Calculated properties

When cubic CuCr4AlTe8 (F-43m) (under uniaxial strain of +1.2% in the [110] direction) is calculated with GGA-PBE, the calculated density is 5.927 g cm⁻³, the average nearest-neighbour interatomic distance is 2.667 Å, the shortest bond length from Cu to its first coordination sphere is 2.629 Å, the longest Cu–neighbour distance in the first coordination sphere is 2.629 Å and the mean transverse normal strain is -0.379 %. We ran GGA-PBE on B4 magnesium selenide and found that its calculated density is 3.187 g cm⁻³, its average nearest-neighbour interatomic distance is 2.593 Å, its cell parameter a is 4.255 Å, its lattice parameter c is 6.862 Å and its average distance from the Se site to its 4 nearest neighbors is 2.595 Å. Experiment gives it a = 4.145, c = 6.723 Å (hexagonal). Experiment gives MgSe (rock salt, Fm-3m) a density of 4.2 g/cm³.